{"formula": "low-cristobalite SiO2(101) with 4.9 single silanol groups per square nanometre", "case": "reaction O-H* + VO(OiPr)3 → O-V(OH)(OiPr)3* (addition across a double bond), 1.63 nm² cell", "xc": "RPBE//r²SCAN+rVV10", "remark": "not checked against measurements", "activation barrier relative to the adsorbed state [eV]": 1.21, "TS energy vs. separated reactants [eV]": 1.32, "activation energy of the reverse reaction [eV]": 0.28, "maximum uphill energy along the reaction pathway, from any state to any later one [eV]": 1.32}
{"formula": "β-Si3N4(0001) bearing 6.0 NH2 groups and 6.0 NH groups per nm²", "case": "reaction Hf-N-H* + TiCl4 → Hf-N-TiCl3* + HCl (next cycle's ligand exchange; following N-H* + HfCl4 → N-HfCl3* + HCl and then N-HfCl3* + NH3 → N-HfCl2(NH2)* + HCl and then N-HfCl2(NH2)* + NH3 → N-HfCl(NH2)2* + HCl and then N-HfCl(NH2)2* + NH3 → N-Hf(NH2)3* + HCl; the grafted Hf is bonded to one N and two NH2 of the surface), 1.50 nm² cell", "xc": "r²SCAN+rVV10", "remark": "this method missed its lab check on barriers; a higher saddle may lie on the way; a lower path may exist; the saddle covers only a later part of the step; the saddle may be that of another motion", "E_act, measured from the start of the reaction coordinate [eV]": 1.02, "TS energy vs. separated reactants [eV]": -1.23, "maximum uphill energy along the full pathway through desorption, from any state to any later one [eV]": 1.36}